HSE06-D3(BJ)//r²SCAN+rVV10 gives the reaction Cl* + Si2H6 → SiH3* + SiH3Cl on 2×1-reconstructed Si(100) with both atoms of each dimer terminated by one Cl apiece (slab cell with a surface area of 1.18 nm²) (remark: r2SCAN+rVV10 missed its lab check on barriers; a higher saddle may lie on the way; a lower, reacted state exists; the saddle covers only part of the step) an activation barrier (from the adsorbed state) of 2.33 eV.
HSE06-D3(BJ)//r²SCAN+rVV10 with a ωB97M-V cluster correction predicts that the etch step (*O)SiF3 + CF2(g) → SiF3-CF2-*O (CF2 inserting into the Si-O back bond; once the site has reacted with 2 HF) on α-cristobalite SiO2(101) with 4.9 F per nm² (1.63 nm² cell) (remark: r2SCAN+rVV10 missed its lab check on barriers) has an activation barrier (from the adsorbed state) of 1.18 eV, a transition-state energy (relative to the separated reactants) of 0.74 eV and a reverse barrier of 1.46 eV.